First-principles data

Crystal; Case; Theory; Remark; Result
gaseous MoOCl(OtBu)⁻; doublet, anion of: (tert-butoxo)chlorooxomolybdenum; PBE0-D3(BJ)//ωB97X-D3(BJ); -; electronic energy of the S = 3/2 state relative to the S = 1/2 state 0.17 eV
reaction Ru(C2H5)Cp(CO)2* + O* → Ru(C2H5)Cp(CO)* + CO2* on Ru(0001) precovered with 5.0 O per nm²; slab area 1.59 × 10⁻¹⁴ cm² per cell; harmonic transition-state theory on rev-vdW-DF2; "this method missed its lab check on clean surfaces' barriers; the barrier may be too low, as DFT didn't follow the whole path; DFT didn't follow the whole path; may be too fast, as any rise to the separated fragments isn't counted"; "log10 of the forward rate coefficient in s⁻¹ per surface site at 200 °C, for unit coverages of the reactants -2.8; log10 of the forward rate coefficient in s⁻¹ per surface site at 300 °C, for unit coverages of the reactants -0.2; log10 of the forward rate coefficient in s⁻¹ per surface site at 400 °C, for unit coverages of the reactants 1.7"
ScCp3 adsorbed on bare Cu(111); coverage 1.14 per nm², intact; r²SCAN+rVV10; partly dissociated, with a bond stretched by over 18%; "min. d(Sc–Cu), adsorbate Sc to surface Cu 3.40 Å; min. d(C–Cu), adsorbate C to surface Cu 2.25 Å; largest Δr(Sc–C) upon adsorption 2.146 Å; largest Δr(C–H) upon adsorption 0.040 Å; largest adsorption-induced change in C-C bond length 0.029 Å"
substitutional F at the O site in a-InGaZnO with In:Ga:Zn = 1:1:2; fluoride-type F with bonds of 2.12 Å to Zn and of 2.21 and 2.29 Å to In, defect in the +1 state; r2SCAN; a learned potential made the glass; "highest harmonic LVM wavenumber of the defect in a rigid host 321 cm-1; Bader charge on that F atom -0.80 e"